DFT results

According to r²SCAN, CaNiZnGe2 (space group I-4m2) has a plasma frequency ωp of 4.93 eV, a Fermi velocity vF (rms) of 6.40 ×10⁵ m/s, a figure of merit ρ0λ of 13.4 ×10⁻¹⁶ Ω m², a plasma frequency along the direction where it is lowest of 4.75 eV, a Drude plasma energy (maximum over directions) of 5.27 eV and an electrical resistivity times electron mean free path (ρ·λ) for transport along the best axis of 11.3 ×10⁻¹⁶ Ω m².

According to r²SCAN, CrRu₅Si₄ (space group P4/mmm) has a plasma frequency ωp of 4.31 eV, a Fermi velocity vF (rms) of 5.58 ×10⁵ m/s, a figure of merit ρ0λ of 17.1 ×10⁻¹⁶ Ω m², a plasma frequency along the direction where it is lowest of 2.84 eV, a Drude plasma energy (maximum over directions) of 4.88 eV and an electrical resistivity times electron mean free path (ρ·λ) for transport along the best axis of 13.5 ×10⁻¹⁶ Ω m².

According to r²SCAN, InPd₂SnSr (space group P2₁/m) has a plasma frequency ωp of 4.69 eV, a Fermi velocity vF (rms) of 5.99 ×10⁵ m/s, a figure of merit ρ0λ of 14.5 ×10⁻¹⁶ Ω m², a plasma frequency along the direction where it is lowest of 4.05 eV, a Drude plasma energy (maximum over directions) of 5.09 eV and an electrical resistivity times electron mean free path (ρ·λ) for transport along the best axis of 11.9 ×10⁻¹⁶ Ω m².

According to r²SCAN, Y6Mg5Sb (space group Cmmm) has a plasma frequency ωp of 2.35 eV, a Fermi velocity vF (rms) of 2.76 ×10⁵ m/s, a figure of merit ρ0λ of 26.3 ×10⁻¹⁶ Ω m², a plasma frequency along the direction where it is lowest of 1.92 eV, a Drude plasma energy (maximum over directions) of 2.69 eV and an electrical resistivity times electron mean free path (ρ·λ) for transport along the best axis of 20.3 ×10⁻¹⁶ Ω m².